Relaxed structures from a DFT study of the gas-phase protolysis W(OH)3Br2 + H2O → W(OH)4Br + HBr

They can include metastable forms and fragments. Learned potentials proposed many of the starting structures.

A free molecule (1 Br, 4 H, 4 O and 1 W atoms, doublet), relaxed in ωB97X-D3(BJ):
10
pbc="F F F"
W -0.114 -0.071 0.143
Br 2.274 0.828 -0.124
O -0.437 1.389 1.264
H 0.316 1.921 1.554
O 0.656 -1.72 0.567
H 1.609 -1.755 0.729
O -1.881 -0.722 0.269
H -2.419 -0.726 -0.537
O -0.385 0.242 -1.702
H 0.381 0.614 -2.164

The reactants' complex (2 Br, 5 H, 4 O and 1 W atoms, doublet), relaxed in ωB97X-D3(BJ):
12
pbc="F F F"
W -0.286 -0.157 0.377
Br -1.648 1.065 -1.422
Br 1.193 -1.22 2.043
O -0.59 -1.665 -0.658
H -0.599 -1.736 -1.619
O 0.378 1.576 0.696
H 0.035 2.351 0.236
O -1.787 -0.211 1.501
H -2.603 0.152 1.126
O 1.641 -0.171 -0.938
H 2.272 -0.714 -0.437
H 1.995 0.73 -0.905

An intermediate (2 Br, 5 H, 4 O and 1 W atoms, doublet), relaxed in ωB97X-D3(BJ):
12
pbc="F F F"
W -0.666 0.362 -0.382
Br -2.488 1.164 -1.761
Br 1.595 -2.84 0.099
O 0.018 -0.911 -1.422
H 0.579 -1.759 -1.06
O 0.292 1.996 -0.424
H -0.091 2.732 -0.923
O -1.738 0.116 1.132
H -1.371 -0.306 1.922
O 0.92 -0.075 1.017
H 1.294 -1.03 0.872
H 1.655 0.552 0.929
